Calculated properties

Calculations on cesium yttrium sulfide (CsYS2) (P63/mmc) with r2SCAN yield a C33 of 88.93 GPa, a C44 of 24.26 GPa, a Hill-averaged Poisson ratio of 0.250, a longitudinal sound velocity vl (polycrystalline) of 4.450 km s⁻¹, an isotropic aggregate VS of 2.569 km s⁻¹ and a θD^el of 276.0 K. With vdW-DF, we obtain for potassium ruthenium oxide (KRuO3) (P21/c) (remark: doubtful: the k-mesh, or the interpolation on it, may be too coarse) a magnetization M of 0.05 μB per atom. With r2SCAN+rVV10, we obtain for Ti3MnPd4 (P4/mmm) (-0.8% biaxial strain in the (001) plane) a D(E) averaged from about 0.2 eV below to about 0.2 eV above EF of 0.543 states/eV per atom. Calculations on titanium vanadium molybdenum nitride (TiVMo2N4) (P3m1) with optPBE-vdW yield a volume per atom of 9.8 Å³/atom. With HISS+SOC, we obtain for uranium cadmium oxide (UCd2O5) (C2/c) (+3% (001) biaxial strain) a calculated lowest direct bandgap of 4.417 eV and a harmonic mean of the directional hole effective masses of 2.324 mₑ. With HISS, we obtain for Fe4AuGeC2 (P-6m2) a magnetization M of 1.49 μB per atom. Calculations on titanium cobalt platinum silicide (Ti2CoPtSi2) (R3m) with HSE06 yield an E_f of -0.46 eV/atom. With HSE06, we obtain for intermetallic ScTa2Ga4 (I4/mmm) (cell parameters taken from ScV2Ga4) a calculated band gap of 0.00 eV. Calculations on Co3Ni3GeSi5 (Pmm2) with PBEsol yield a D(E) averaged from about 0.4 eV below to about 0.4 eV above EF of 0.419 states/eV per atom, a near-EF spin polarization of -20.26 % and a max. atomic spin moment ms of 0.468 μB. With r2SCAN, we obtain for K3SiTe3 (C2/m) an isotropic shear modulus μ (Hill approximation) of 9.73 GPa, a VRH-averaged elastic modulus E of 24.28 GPa, a Hill-averaged Poisson ratio of 0.247, a longitudinal sound velocity vl (polycrystalline) of 2.956 km s⁻¹ and an isotropic aggregate VS of 1.714 km s⁻¹. With HSE06, we obtain for strontium zirconium platinum oxide (Sr2ZrPtO6) (I4/m) a ρ of 7.122 g/cm3, an average nearest-neighbour interatomic distance of 2.128 Å, a lattice constant a of 5.664 Å, a unit-cell edge length c of 8.105 Å and an average Zr-site bond length (6 nearest neighbors) of 2.061 Å. Calculations on barium scandium calcium oxide (Ba3ScCa2O9) (P-3m1) with PBEsol yield a volume per atom of 15.8 Å³/atom. With LDA, we obtain for ordered Ba0.25Sr0.75S (P4/mmm) (remark: doubtful: it includes the strain energy of another functional's geometry) an E_f of -2.27 eV/atom. Calculations on yttrium rhodium phosphide (YRhP) (I41md) with PET-OMat-S (machine-learned potential) yield a lowest ω_opt(Γ) (< 0 if imaginary) of 95.40 cm^-1. With PBEsol, we obtain for InSc2CSn (P4/mmm) a D(E) averaged from about 0.2 eV below to about 0.2 eV above EF of 0.409 states/eV per atom. Calculations on ordered BaS0.25Se0.75 (R-3m) with revPBE0 yield a calculated lowest direct bandgap of 3.888 eV.